Simulation summary

Crystal, Space group, Case, Functional, Remark, Result
Mg7NaK6H8F13, "P4mm, No. 99", -, HSE06 hybrid DFT, or more, maximum effective mass of holes over all directions with the HSE06 hybrid functional 50 m₀
AcAs, "Fm-3m, No. 225", -, r2SCANh, -, theoretical minimum direct band gap 0.95 eV; theoretical electronic band gap Eg with SOC included 0.56 eV; theoretical density 7.50 g/cm³
MoNb4Ti2Hf, "R-3m, No. 166", -, DFT (PBEsol), -, K0 159 GPa
AlC2N, R3m, "temperature: 300, grain: 20", r2SCAN meta-GGA, -, "κph ∥ c (300 K, BTE, r2SCAN) 108.15 W/(m·K)"